{"compound": "bimolecular gas-phase abstraction step O + Nb(CH₃)₃Cl₂ → Nb(CH₂)(CH₃)₂Cl₂ + OH", "method": "transition-state theory with Eckart tunneling on PW6B95-D3(BJ)//ωB97X-D3(BJ)", "remark": "not checked against measurements; the pair may be trapped as a complex", "common logarithm of the high-pressure limiting rate coefficient in cm³ molecule⁻¹ s⁻¹ at 100 °C": -11.9, "common logarithm of the high-pressure limiting rate coefficient in cm³ molecule⁻¹ s⁻¹ at 200 °C": -11.7, "common logarithm of the high-pressure limiting rate coefficient in cm³ molecule⁻¹ s⁻¹ at 300 °C": -11.6, "common logarithm of the high-pressure limiting rate coefficient in cm³ molecule⁻¹ s⁻¹ at 400 °C": -11.4}
{"compound": "gas-phase insertion pathway from SiCl₄ + SiHCl to SiHCl₂SiCl₃", "method": "transition-state theory with Eckart tunneling on ωB97M-V//ωB97X-D3(BJ)", "remark": "this method missed its lab check on rates; may be far slower at low pressure", "common logarithm of the high-pressure limiting rate coefficient in cm³ molecule⁻¹ s⁻¹ at 100 °C": -17.1, "common logarithm of the high-pressure limiting rate coefficient in cm³ molecule⁻¹ s⁻¹ at 200 °C": -16.5, "common logarithm of the high-pressure limiting rate coefficient in cm³ molecule⁻¹ s⁻¹ at 300 °C": -16.0, "common logarithm of the high-pressure limiting rate coefficient in cm³ molecule⁻¹ s⁻¹ at 400 °C": -15.7}
{"compound": "gas-phase addition Ta((CH₃)₃CN)(N(CH₃)₂)3 + SiH₂Cl₂ -> Ta(SiH₂ClNC(CH₃)₃)(N(CH₃)₂)3Cl", "method": "transition-state theory with Eckart tunneling on PW6B95-D3(BJ)//ωB97X-D3(BJ)", "remark": "not checked against measurements; overstated, as the saddle lies below the reactants; may be far slower at low pressure", "common logarithm of the high-pressure limiting rate coefficient in cm³ molecule⁻¹ s⁻¹ at 100 °C": -16.0, "common logarithm of the high-pressure limiting rate coefficient in cm³ molecule⁻¹ s⁻¹ at 200 °C": -16.1, "common logarithm of the high-pressure limiting rate coefficient in cm³ molecule⁻¹ s⁻¹ at 300 °C": -16.1, "common logarithm of the high-pressure limiting rate coefficient in cm³ molecule⁻¹ s⁻¹ at 400 °C": -16.1}
{"compound": "gas-phase reaction Mo(MeCp)(CO)(NO) + Si(OH)(CH3)(OSiH3)2 → MoH(OSi(CH3)(OSiH3)2)(MeCp)(CO)(NO)", "system": "second reactant: a molecular model of a silanol beside a methyl; surface modeled: a low-k organosilicate", "method": "transition-state theory with Eckart tunneling on PBE0-D3(BJ)//ωB97X-D3(BJ)", "remark": "not checked against measurements; overstated, as the saddle lies below the reactants", "common logarithm of the high-pressure limiting rate coefficient in cm³ molecule⁻¹ s⁻¹ at 100 °C": -11.6, "common logarithm of the high-pressure limiting rate coefficient in cm³ molecule⁻¹ s⁻¹ at 200 °C": -12.9, "common logarithm of the high-pressure limiting rate coefficient in cm³ molecule⁻¹ s⁻¹ at 300 °C": -13.7, "common logarithm of the high-pressure limiting rate coefficient in cm³ molecule⁻¹ s⁻¹ at 400 °C": -14.2}
{"compound": "the gas-phase ligand exchange ZrF4 + BCl3 → ZrClF3 + BCl2F", "method": "transition-state theory with Eckart tunneling on PBE0-D3(BJ)//ωB97X-D3(BJ)", "remark": "not checked against measurements; overstated, as the saddle lies below the reactants", "common logarithm of the high-pressure limiting rate coefficient in cm³ molecule⁻¹ s⁻¹ at 100 °C": -13.2, "common logarithm of the high-pressure limiting rate coefficient in cm³ molecule⁻¹ s⁻¹ at 200 °C": -13.3, "common logarithm of the high-pressure limiting rate coefficient in cm³ molecule⁻¹ s⁻¹ at 300 °C": -13.4, "common logarithm of the high-pressure limiting rate coefficient in cm³ molecule⁻¹ s⁻¹ at 400 °C": -13.4}
{"compound": "vapor-phase conversion of RuCl₂(CO)₂ into Ru(SiH₂Cl)Cl₃(CO)₂ via SiH₂Cl₂ oxidative addition", "method": "transition-state theory with Eckart tunneling on ωB97M-V//ωB97X-D3(BJ) (ωB97X-V for some structures)", "remark": "this method missed its lab check on rates; a lower saddle may exist; needs a change of spin, so may be far slower; may be far slower at low pressure; a path in another spin may be far faster", "log10 of the high-pressure rate constant k_∞ (cm³ molecule⁻¹ s⁻¹) on the triplet potential energy surface at T = 100 °C": -34.5, "log10 of the high-pressure rate constant k_∞ (cm³ molecule⁻¹ s⁻¹) on the triplet potential energy surface at T = 200 °C": -30.2, "log10 of the high-pressure rate constant k_∞ (cm³ molecule⁻¹ s⁻¹) on the triplet potential energy surface at T = 300 °C": -27.4, "log10 of the high-pressure rate constant k_∞ (cm³ molecule⁻¹ s⁻¹) on the triplet potential energy surface at T = 400 °C": -25.4}
{"compound": "addition reaction OsO₄ + H₂S → OsO₃(OH)(SH) in the gas phase", "method": "transition-state theory with Eckart tunneling on r2SCAN-D4//ωB97X-D3(BJ)", "remark": "not checked against measurements; may be far slower at low pressure", "common logarithm of the high-pressure limiting rate coefficient in cm³ molecule⁻¹ s⁻¹ at 100 °C": -25.6, "common logarithm of the high-pressure limiting rate coefficient in cm³ molecule⁻¹ s⁻¹ at 200 °C": -23.0, "common logarithm of the high-pressure limiting rate coefficient in cm³ molecule⁻¹ s⁻¹ at 300 °C": -21.2, "common logarithm of the high-pressure limiting rate coefficient in cm³ molecule⁻¹ s⁻¹ at 400 °C": -19.9}
{"compound": "the gas-phase ligand exchange MoCp2Cl2 + SiH3N(CH3)2 → Mo(N(CH3)2)Cp2Cl + SiH3Cl", "method": "transition-state theory with Eckart tunneling on ωB97M-V//ωB97X-D3(BJ)", "remark": "not checked against measurements; part of the path wasn't followed, so the barrier may be higher", "common logarithm of the high-pressure limiting rate coefficient in cm³ molecule⁻¹ s⁻¹ at 100 °C": -36.7, "common logarithm of the high-pressure limiting rate coefficient in cm³ molecule⁻¹ s⁻¹ at 200 °C": -32.6, "common logarithm of the high-pressure limiting rate coefficient in cm³ molecule⁻¹ s⁻¹ at 300 °C": -29.8, "common logarithm of the high-pressure limiting rate coefficient in cm³ molecule⁻¹ s⁻¹ at 400 °C": -27.9}